DFT results

p(2×2)-O/Ir(111) (0.25 ML, fcc hollow), surface Ir atom (bonded to 9 Ir, and to Cl of the adsorbate; 1.2 Å below the adsorbate-free surface's top heavy atom; one of 3 alike) beside reacted Cl2 (split into 2 × Cl (on Ir)), coverage 0.98 per nm²; r2SCAN ΔSCF on r2SCAN+rVV10 geometries (remark: other products may be lower); Ir 4f7/2 binding energy (referenced to the Fermi level, calibrated to one measured line) 60.62 eV; Ir 4f7/2 binding energy shift relative to the substrate peak -0.18 eV; initial-state contribution to the Ir 4f7/2 core-level shift relative to the substrate peak -0.20 eV; final-state (screening) contribution to the Ir 4f7/2 binding energy shift from the substrate line 0.02 eV